Computed values

a film of La2Zr2O7(110) [Fd-3m] on AuI(001) [P4_2/ncm] was studied in r2SCAN+rVV10 with HSE06 band edges, where its VBO (La2Zr2O7 relative to AuI) equals -1.59 eV and its CBO (La2Zr2O7 relative to AuI) equals 1.86 eV.
Within r2SCAN+rVV10 with HSE06 band edges, a film of BaSiO3(001) [P2_12_12_1] on BaTe3(100) [P-42_1m] is found to have a VBO (BaSiO3 relative to BaTe3) of -1.14 eV and a CBO (BaSiO3 relative to BaTe3) of 3.94 eV.
a film of WS2(0001) [P6_3/mmc] on SnO2(101) [P4_2/mnm] was studied in r2SCAN+rVV10 with HSE06 band edges, where its VBO (WS2 relative to SnO2) equals 2.50 eV and its CBO (WS2 relative to SnO2) equals 1.15 eV.
Within r2SCAN+rVV10 with HSE06 band edges, Fm-3m Mg2Sn(111) on F-43m InP(111)B, fit 2 is found to have a VBO (Mg2Sn relative to InP) of 0.662 eV and a CBO (Mg2Sn relative to InP) of -0.678 eV.
Within r2SCAN+rVV10 with HSE06 band edges, a film of ScNiBi(110) [F-43m] on CuInS2(110) [I-42d] is found to have a VBO (ScNiBi relative to CuInS2) of 0.945 eV and a CBO (ScNiBi relative to CuInS2) of -0.0386 eV.
Within r2SCAN+rVV10 with HSE06 band edges, a film of Bi2Se3(0001) [R-3m] on KrF2(211) [I4/mmm] is found to have a VBO (Bi2Se3 relative to KrF2) of 3.51 eV and a CBO (Bi2Se3 relative to KrF2) of -0.912 eV.
a film of La2O2Se(0001) [P-3m1] on CuInSe2(101) [I-42d] was studied in r2SCAN+rVV10 with HSE06 band edges, where its VBO (La2O2Se relative to CuInSe2) equals -0.363 eV and its CBO (La2O2Se relative to CuInSe2) equals 2.16 eV.
Pm-3m BaZrO3(100) on Fm-3m PbS(100), fit 3 was studied in r2SCAN+rVV10 with HSE06 band edges, where its VBO (BaZrO3 relative to PbS) equals -2.50 eV and its CBO (BaZrO3 relative to PbS) equals 1.73 eV.
R-3m Bi2Se3(0001) on F-43m GaAs(111)B was studied in r2SCAN+rVV10 with HSE06 band edges, where its VBO (Bi2Se3 relative to GaAs) equals -1.28 eV and its CBO (Bi2Se3 relative to GaAs) equals -2.36 eV.
R-3m RbHoO2(0001) on P63/mmc BN(0001) was studied in r2SCAN+rVV10 with HSE06 band edges (remark: 4f levels left out), where its VBO (RbHoO2 relative to BN) equals 4.51 eV and its CBO (RbHoO2 relative to BN) equals 4.05 eV.
Within r2SCAN+rVV10 with HSE06 band edges, a film of Sm2O2S(0001) [P-3m1] on HfSiO4(100) [I4_1/amd] (remark: 4f levels left out) is found to have a VBO (Sm2O2S relative to HfSiO4) of 1.92 eV and a CBO (Sm2O2S relative to HfSiO4) of -1.44 eV.
Within r2SCAN+rVV10 with HSE06 band edges, a film of CsBr(110) [Pm-3m] on GeTe(11-20) [R3m] is found to have a VBO (CsBr relative to GeTe) of -2.36 eV and a CBO (CsBr relative to GeTe) of 2.50 eV.
Within r2SCAN+rVV10 with HSE06 band edges, a film of Ba2HfS4(101) [I4/mmm] on ZrO2(110) [P2_1/c] is found to have a VBO (Ba2HfS4 relative to ZrO2) of 1.96 eV and a CBO (Ba2HfS4 relative to ZrO2) of -1.62 eV.
a film of GeO2(100) [P4_2/mnm] on Si(100) [Fd-3m], coincidence cell 2 was studied in r2SCAN+rVV10 with HSE06 band edges, where its VBO (GeO2 relative to Si) equals -3.41 eV and its CBO (GeO2 relative to Si) equals -0.779 eV.
Within r2SCAN+rVV10 with HSE06 band edges, a film of BN(110) [F-43m] on LiF(100) [Fm-3m] is found to have a VBO (BN relative to LiF) of 2.64 eV and a CBO (BN relative to LiF) of -3.41 eV.
Within r2SCAN+rVV10 with HSE06 band edges, a film of MgSiN2(100) [Pna2_1] on SnO2(110) [P4_2/mnm], coincidence cell 2 is found to have a VBO (MgSiN2 relative to SnO2) of 2.26 eV and a CBO (MgSiN2 relative to SnO2) of 4.99 eV.